formula  symmetry  system  functional  remark  result
Y2Ni2Zn  Immm  -  PBEsol+DMFT  -  largest long-lived d-shell local moment in the paramagnetic state 0.035 μB; maximum instantaneous local moment of a d shell 0.994 μB; QP mass enhancement 1.113
Ni5Co2SiGe3  P3m1  +1.8% shear strain between [1-100] and [11-20]  PBEsol+DMFT  -  largest long-lived d-shell local moment in the paramagnetic state 0.257 μB; maximum instantaneous local moment of a d shell 1.427 μB; QP mass enhancement 1.404
MnCa₂SbO₆  C2/m, no. 12  strained +2.4% in shear between [001] and [010]  PBEsol+DMFT  not the ground state  largest long-lived d-shell local moment in the paramagnetic state 3.893 μB; maximum instantaneous local moment of a d shell 3.972 μB
MoSrPO₂  P4/mmm, no. 123  at a pressure of 16 GPa  PBEsol+DMFT  -  largest long-lived d-shell local moment in the paramagnetic state 0.135 μB; maximum instantaneous local moment of a d shell 1.696 μB; QP mass enhancement 1.119
VHf₂S₆  R-3, no. 148  at a pressure of 2 GPa  PBEsol+DMFT  -  largest long-lived d-shell local moment in the paramagnetic state 1.018 μB; maximum instantaneous local moment of a d shell 1.908 μB; QP mass enhancement 1.887
Nb₃CaBa₂O₉  P-3m1, no. 164  -  PBEsol+DMFT  -  largest long-lived d-shell local moment in the paramagnetic state 0.172 μB; maximum instantaneous local moment of a d shell 1.493 μB; QP mass enhancement 1.220
InCuMn₂  F-43m, no. 216  -  PBEsol+DMFT  -  largest long-lived d-shell local moment in the paramagnetic state 3.391 μB; maximum instantaneous local moment of a d shell 3.570 μB
RuFe₂Cr  I-4m2, no. 119  -  PBEsol+DMFT  -  largest long-lived d-shell local moment in the paramagnetic state 0.786 μB; maximum instantaneous local moment of a d shell 2.068 μB; QP mass enhancement 1.849